DFT results

ordered ZnBe4Se3.5S1.5 [P2, no. 3] / G0W0@r2SCAN (with r2SCAN's spin-orbit coupling added) / computed least direct gap by G0W0 with spin-orbit coupling: 4.24 eV / computed excess of the least direct gap over the band gap by G0W0 with spin-orbit coupling: 0.15 eV